1. tetragonal CaCdZn2Se4 (space group I-4, tetragonal), (103) surface: r2SCAN+rVV10 surface formation energy 0.6 J/m2
2. Er3TlS (space group Pnma), (001) surface: r²SCAN surface formation energy 1.1 J/m2
3. cubic Ag3ZrTe4 (space group P-43m, cubic), (111) surface: r²SCAN surface formation energy 0.4 J/m2
4. rhombohedral Cd4SeS3 (space group R3m, rhombohedral), (11-20) surface: r²SCAN surface formation energy 0.4 J/m2
5. HoCrO3 (space group Pnma), (301) surface: r²SCAN (remark: may be polar) surface formation energy 1.9 J/m2
6. TcZnSn4 (space group I4/mcm), (114) surface: r²SCAN surface formation energy 0.9 J/m2
7. BaPbCl2F2 (space group P4mm), (110) surface: r2SCAN+rVV10 surface formation energy 0.5 J/m2
8. LiGaO2 (space group Pna21), (011) surface: r2SCAN+rVV10 surface formation energy 1.6 J/m2
9. monoclinic CaPrSi3 (space group P2_1/m, monoclinic), (110) surface: r²SCAN surface formation energy 0.8 J/m2
10. Ba4ZrO6 (space group R-3c), (10-11) surface: r²SCAN surface formation energy 0.8 J/m2
11. monoclinic Ag2Ga2TeS3 (space group C2, monoclinic), (001) surface: r²SCAN surface formation energy 0.4 J/m2
12. rock-salt ThN (space group Fm-3m), (311) surface: r²SCAN surface formation energy 1.5 J/m2
13. ZrPd2 (space group I4/mmm), (112) surface: r2SCAN+rVV10 surface formation energy 2.0 J/m2
14. monoclinic Ba3In2P4 (space group C2/c, monoclinic), (001) surface: r2SCAN+rVV10 surface formation energy 0.7 J/m2
15. rhombohedral Mg4TeSe3 (space group R3m, rhombohedral), (11-20) surface: r²SCAN surface formation energy 0.5 J/m2
16. β-USi2 (space group P6/mmm), (20-21) surface: r²SCAN surface formation energy 1.2 J/m2
17. Mg3ZnSe4 (space group Pmn21), (110) surface: r²SCAN surface formation energy 0.5 J/m2
18. monoclinic SrSn3Se4 (space group Pm, monoclinic), (001) surface: r²SCAN surface formation energy 0.3 J/m2
19. tetragonal Ta3W4 (space group I4/mmm, tetragonal), (001) surface: r²SCAN surface formation energy 3.5 J/m2
20. orthorhombic caesium telluride (Cs2Te) (space group Pnma, orthorhombic), (110) surface: r²SCAN (remark: perhaps lowered by a distortion) surface formation energy 0.2 J/m2
21. cubic YZr3Ir2 (space group Fd-3m, cubic), (110) surface: r²SCAN surface formation energy 1.5 J/m2
22. tetragonal SrMg6MnO8 (space group P4/mmm, tetragonal), (100) surface: r2SCAN+U (remark: may be polar) surface formation energy 0.5 J/m2
23. Gd3Ni6Si2 (space group Im-3m), (110) surface: r²SCAN surface formation energy 1.5 J/m2
24. tetragonal SrNdAlO4 (space group I4mm, tetragonal), (100) surface: r²SCAN surface formation energy 1.5 J/m2